First-principles data

Calculations on the cubic Ba4InBi4 (100) surface in No. 218 with r2SCAN yield a specific surface energy of 0.4 J m⁻².
With r2SCAN, we obtain for monoclinic La2Ga2Si3 in No. 12 a density ρ of 5.20 g cm⁻³, a signed distance to the hull of all other phases (positive above) of 138 meV/atom, a cohesion energy of 4.49 eV/atom and a DOS at E_F of 0.45 per eV per atom.
Calculations on triclinic DySbO4 in No. 2 with r2SCAN yield a density ρ of 7.71 g cm⁻³ and a signed distance to the hull of all other phases (positive above) of -81 meV/atom.
With r2SCAN, we obtain for the orthorhombic PuRuB4 (221) surface in No. 65 a vacuum work function of 3.9 eV.
Calculations on orthorhombic Sr2GeSe2S2 in No. 40 (temperature: 300, mass of: S, mass: 79.0) with Boltzmann equation in r2SCAN, with S's mass set to 79 yield an average lattice thermal conductivity at 300 K (BTE, r2SCAN) with the atomic mass of one element changed of 0.86 W/(m K), a largest eigenvalue of κ_lat (r2SCAN, phonon BTE, T = 300 K, one element's mass altered) of 0.88 W/(m K), a lattice thermal conductivity along the least conductive direction at 300 K (BTE, r2SCAN, one element's atomic mass modified) of 0.84 W/(m K), a lattice thermal conductivity anisotropy κ_max/κ_min at 300 K with one element's mass changed (BTE, r2SCAN) of 1.05, an isotopically pure average lattice thermal conductivity at 300 K (r2SCAN, BTE, one element's mass changed) of 0.88 W/(m K) and a mean phonon Γ/ω at 300 K (r2SCAN BTE, atomic mass of one species altered) of 2.64 %.
Calculations on cubic Y3MgN in No. 221 with r2SCAN yield a shear modulus of elasticity of 53 GPa and a Young's modulus E of 129 GPa.
With DD-RSH-CAM with spin-orbit coupling, we obtain for monoclinic AgCdAlTe3 in No. 8 a theoretical energy band gap of 1.5 eV.
Calculations on Cu2BeSiTe4 in I-4 with HSE06 yield a theoretical smallest valence-to-conduction band separation at the same k-point of 1.69 eV and a bandgap calculated with spin–orbit coupling (SOC) of 1.15 eV.